First-principles data

At the DFT (r2SCAN) level, Cr3PtP4 [Pm] shows a resistivity times mean free path along worst axis of 48.2 ×10⁻¹⁶ Ω m² and a spin polarisation of current of 18 %.
At the DFT (r2SCAN) level, Mg8Ag6In [R-3] shows a resistivity times mean free path along worst axis of 14.5 ×10⁻¹⁶ Ω m².
At the r²SCAN+rVV10 level, orthorhombic Y₄InTe₂ [Cmcm] shows a resistivity times mean free path along worst axis of 59.7 ×10⁻¹⁶ Ω m².
At the DFT (r2SCAN) level, Zr4NiZn [I422] shows a resistivity times mean free path along worst axis of 14.1 ×10⁻¹⁶ Ω m².
According to DFT (r2SCAN), monoclinic MgRh₅ [Cm] has a resistivity times mean free path along worst axis of 14.9 ×10⁻¹⁶ Ω m² and a spin polarisation of current of 5 %.
According to DFT (r2SCAN), tetragonal La₂Ni₃RuSn₄ [P4̄m2] has a resistivity times mean free path along worst axis of 43.2 ×10⁻¹⁶ Ω m².
According to DFT (r2SCAN), tetragonal TaPd₆Sn [P4/mmm] has a resistivity times mean free path along worst axis of 21.5 ×10⁻¹⁶ Ω m².
According to DFT (r2SCAN), rhombohedral Hf₃TaAl₈ [R3m] has a resistivity times mean free path along worst axis of 18.9 ×10⁻¹⁶ Ω m².
At the DFT (r2SCAN) level, rhombohedral LaPtCu₂ [R3m] shows a resistivity times mean free path along worst axis of 36.2 ×10⁻¹⁶ Ω m².
According to DFT (r2SCAN), NiPo [P63/mmc] has a resistivity times mean free path along worst axis of 10.2 ×10⁻¹⁶ Ω m².
At the DFT (r2SCAN) level, rhombohedral Sr₃Rh₇Cu₂ [R3̄m] shows a resistivity times mean free path along worst axis of 22.4 ×10⁻¹⁶ Ω m².
According to DFT (r2SCAN), orthorhombic Pd₃Cu₃Au₂ [Pmmm] has a resistivity times mean free path along worst axis of 11.1 ×10⁻¹⁶ Ω m².
At the DFT (r2SCAN) level, orthorhombic RhAs₂ [Pnnm] shows a resistivity times mean free path along worst axis of 32.5 ×10⁻¹⁶ Ω m².
At the DFT (r2SCAN) level, monoclinic Zr₃Pd₂Pt [P2₁/m] shows a resistivity times mean free path along worst axis of 26.9 ×10⁻¹⁶ Ω m².
At the DFT (r2SCAN) level, tetragonal Ti₂Rh₅GaB₂ [P4/mbm] shows a resistivity times mean free path along worst axis of 85.6 ×10⁻¹⁶ Ω m².
According to DFT (r2SCAN), La2Au6Al3 [R-3c] has a resistivity times mean free path along worst axis of 31.4 ×10⁻¹⁶ Ω m².